DFT results

Crystal, Symmetry, System, Functional, Remark, Result
CeNi, #63, -0.5% uniaxial strain along [010], r²SCAN, -, volume 20 Å³/atom
matlockite-type CaFCl, -, +2.4% biaxial strain in the (001) plane, r²SCAN, without LO-TO splitting, highest zone-center phonon frequency 336 cm-1
Ni₂Co₃Pd₂, #12, -, MACE-MPA-0 (machine-learned potential), -, formation energy 0.1 eV/atom
V₃NP, #140, -, HSE06, -, density of states within about 0.2 eV of the Fermi level 0.579 states/eV per atom
CsCdInCl₆, #149, -, PBEsol, -, static dielectric constant 7
MnIr₂Ge, #225, on the lattice of ZnIr2Ge, PBEsol+DMFT, -, largest lasting moment of a d shell in the paramagnet 3.765 μB; largest instantaneous moment of a d shell 3.886 μB
SrCaIrRh₃, #160, "+3% biaxial strain in the (11-20) plane, other dimensions held", vdW-DF, -, density of states within about 0.2 eV of the Fermi level 1.125 states/eV per atom
Co2Ag2Cu, I4mm, -, HSE03, -, net magnetic moment 0.8 μB/atom
Ti₂MoSe₂Te₄, #156, on the lattice of W2MoSe2Te4, vdW-DF-C09, -, density of states within about 0.2 eV of the Fermi level 0.577 states/eV per atom
Hf₄C₃Se, #65, -, HSE06, doubtful: it includes the strain energy of another functional's geometry, formation energy -1.0 eV/atom
LiCrSe₂, #166, -, r²SCAN+SOC, -, "largest spin moment on one atom 3.156 μB; largest orbital moment on one atom, in size 0.004 μB"
Mn₄GaTl, #65, -, r²SCAN, "doubtful: a missing or small moment may come from starting with too little spin, or none", formation energy 0.6 eV/atom